Computed values

Task: estimate the r2SCAN+rVV10 result for the reaction Si-CH3 + HF → Si-F + CH4 of one molecule with one Si-CH3 bond in organosilica glass (SiCOH) with Si:CH3 = 3:2 (model composition Si27C18O45H54) (at one 1.84 Å bond picked for a low product, with the attacked Si bonded to 3 O and 1 C, and the leaving C to 3 H and 1 Si at angles of 107°, 112° and 113° to the bond, in the product) (remark: the glass is a bond-switching model).
Answer: net charge on the attacked Si by Bader partitioning 3.27 e and atoms-in-molecules (AIM) net charge of the molecule's fluorine -0.86 e

Task: estimate the r2SCAN+rVV10 result for the reaction Si-CH3 + HBr → Si-Br + CH4 of one molecule with one Si-CH3 bond in hydrogenated amorphous silicon carbonitride (a-SiCN:H, 39 at.% H, Si36N22C28H54 cell) (one reaction site chosen for a low transition state (1.88 Å bond, attacked Si with 1 N and 3 C nearest neighbors, leaving C with 3 H and 1 Si at 106°, 112° and 116° to the bond), evaluated in the pre-reaction complex) (remark: the glass is a bond-switching model).
Answer: net charge on the attacked Si by Bader partitioning 2.83 e, QTAIM charge of the leaving C atom -0.77 e, atoms-in-molecules (AIM) net charge of the molecule's bromine -0.14 e and Bader charge of the transferred hydrogen 0.16 e